Calculated properties

TiCuAl2 in Imm2, +4.5% uniaxial strain along [010], other dimensions held
functional: DFT-PBE
mean nearest-neighbour (NN) spacing: 2.690 Å
smallest first-neighbour distance of copper: 2.673 Å
largest Cu–ligand distance in the first coordination shell: 3.032 Å

rock-salt barium sulfide, +2% [001] uniaxial strain, lateral dimensions fixed
functional: DFT-PBEsol
mean nearest-neighbour (NN) spacing: 3.171 Å
smallest first-neighbour distance of sulfur: 3.171 Å
largest S–ligand distance in the first coordination shell: 3.235 Å

cubic Cs$_{2}$TiCl$_{6}$ (cesium hexachlorotitanate) in Fm$\bar{3}$m, +0.75% [110]/[001] shear strain
functional: DFT-PBEsol
mean nearest-neighbour (NN) spacing: 2.619 Å
smallest first-neighbour distance of chlorine: 2.340 Å
largest Cl–ligand distance in the first coordination shell: 2.341 Å

HfSn3O8 in P-4m2, on the lattice of HfZr3O8
functional: DFT-PBEsol
mean nearest-neighbour (NN) spacing: 2.046 Å
Sn-site bond length averaged over the 4 nearest neighbours: 2.049 Å

cubic AuYAg$_{2}$Cl$_{6}$ in Fm$\bar{3}$m, cell parameters taken from K$_{2}$YAuCl$_{6}$
functional: DFT-PBE
mean nearest-neighbour (NN) spacing: 2.874 Å
Ag-site bond length averaged over the 12 nearest neighbours: 3.787 Å

rutile-type molybdenum dioxide, cell parameters taken from PtO$_{2}$
functional: DFT-PBEsol
mean nearest-neighbour (NN) spacing: 1.961 Å
Mo-site bond length averaged over the 6 nearest neighbours: 2.001 Å

monoclinic ordered In$_{0.6}$Al$_{0.4}$Sb in C2, cell parameters taken from Ga$_{3}$Al$_{2}$Sb$_{5}$
functional: DFT (r2SCAN)
mean nearest-neighbour (NN) spacing: 2.621 Å
In-site bond length averaged over the 4 nearest neighbours: 2.728 Å

tetragonal Cu$_{5}$Ag$_{2}$Mn$_{3}$ in P4/mmm
functional: DFT-PBEsol
mean nearest-neighbour (NN) spacing: 2.577 Å
cell parameter a: 2.820 Å
lattice parameter c: 16.61 Å
Cu-site bond length averaged over the 12 nearest neighbours: 2.671 Å